First-principles data

Calculations on one arsenic atom incorporated substitutionally on the tantalum sublattice 0.9 Å beneath the epsilon-TaN(10-11) surface terminated by nitrogen (As relaxes off the site) with RPBE on rescaled rev-vdW-DF2 geometries (remark: the same calculation in rev-vdW-DF2 missed its lab check on pure metals; metastable, as a structure with a displaced host atom lies lower) yield an E_form(As_Ta) with respect to AsH3(g) − 3/2 H2(g) and solid Ta of 1.75 eV and a segregation energy relative to the equivalent site 3.3 Å below the surface (negative if this site is favored) of -2.18 eV.
Calculations on a substitutional Hf impurity at a lattice site 1.4 Å beneath the (100) surface of Mo with BEEF-vdW on rescaled rev-vdW-DF2 geometries (remark: the same calculation in rev-vdW-DF2 missed its lab check on pure metals; run without spin, though it may be magnetic) yield a substitutional formation energy E_form (Hf supplied by solid hafnium, Mo removed to solid molybdenum) of -0.16 eV and a segregation energy relative to the equivalent site 4.6 Å below the surface (negative if this site is favored) of -0.10 eV.
Calculations on Pd on W's site in amorphous W2C (mean over sites) with RPBE on r2SCAN geometries (remark: not checked against measurements; a learned potential made the glass) yield an E_sub with μ_Pd and μ_W set to the bulk elements of 0.43 eV.
Calculations on the Co/Si-terminated (110) face of CoSi2 with one rhodium atom substituted at a top-layer cobalt site with RPBE on rescaled rev-vdW-DF2 geometries (remark: the same calculation in rev-vdW-DF2 missed its lab check on pure metals) yield an E_sub (Rh from Rh(s), Co to FM Co(s)) of -0.84 eV and a segregation energy relative to the equivalent site 3.8 Å below the surface (negative if this site is favored) of -0.78 eV.
Calculations on Bi substituted at the W position in non-crystalline W2C (mean over sites) with r²SCAN (remark: not checked against measurements; a learned potential made the glass) yield an E_sub with μ_Bi and μ_W set to the bulk elements of 3.47 eV.
Calculations on Pd substituted at the Ru position in non-crystalline Ru70Ta30 (mean over sites) with r²SCAN (remark: not checked against measurements; a learned potential made the glass) yield an E_sub with μ_Pd and μ_Ru set to the bulk elements of 0.19 eV.
With BEEF-vdW on rescaled rev-vdW-DF2 geometries, we obtain for one zirconium atom replacing a host atom 1.7 Å beneath the (100) face of ferromagnetic nickel (remark: the same calculation in rev-vdW-DF2 missed its lab check on pure metals) an E_sub (Zr from Zr(s), Ni to FM Ni(s)) of -1.12 eV and a segregation energy relative to the equivalent site 5.2 Å below the surface (negative if this site is favored) of -0.19 eV.
With rev-vdW-DF2, we obtain for the Al/Ru-terminated (110) face of RuAl with one zirconium atom substituted at a top-layer aluminum site (remark: this method missed its lab check on pure metals) a substitutional formation energy E_form (Zr supplied by solid zirconium, Al removed to solid aluminum) of -0.51 eV and a segregation energy relative to the equivalent site 4.2 Å below the surface (negative if this site is favored) of -0.41 eV.
With RPBE on rescaled rev-vdW-DF2 geometries, we obtain for C49-TiSi2(021), Si-terminated, with one Si at 0.3 Å depth replaced by Hf (axes a < c < b) (remark: the same calculation in rev-vdW-DF2 missed its lab check on pure metals; the real surface would probably be partly covered by its own adatoms) a substitutional formation energy E_form (Hf supplied by solid hafnium, Si removed to solid silicon) of 0.78 eV and a segregation energy relative to the equivalent site 5.1 Å below the surface (negative if this site is favored) of -1.09 eV.
With r²SCAN, we obtain for V on Ta's site in amorphous Ru37Ta37N26 (mean over sites) (remark: not checked against measurements; a learned potential made the glass; only 2 sites gave a value) an E_sub with μ_V and μ_Ta set to the bulk elements of 0.40 eV.
Calculations on one Zr atom filling a single Ta vacancy 0.8 Å beneath the Si-terminated (10-12) facet of TaSi2 with BEEF-vdW on rescaled rev-vdW-DF2 geometries (remark: the same calculation in rev-vdW-DF2 missed its lab check on pure metals) yield a substitutional formation energy E_form (Zr supplied by solid zirconium, Ta removed to solid tantalum) of -0.43 eV and a segregation energy relative to the equivalent site 4.2 Å below the surface (negative if this site is favored) of -0.41 eV.
Calculations on Si/Ti-terminated TiSi(210) with one Ti atom 0.8 Å below the surface replaced by Ge (axes b < c < a) with RPBE on rescaled rev-vdW-DF2 geometries (remark: the same calculation in rev-vdW-DF2 missed its lab check on pure metals) yield a substitutional formation energy E_form (Ge supplied by solid germanium, Ti removed to solid titanium) of 2.70 eV and a segregation energy relative to the equivalent site 5.1 Å below the surface (negative if this site is favored) of -1.28 eV.